According to r²SCAN, Tl2SnO3 in Pnma has an electron mass (along b) of 0.32 m_e, an electron mass (along c) of 0.33 m_e and an electron mass (along a) of 0.35 m_e.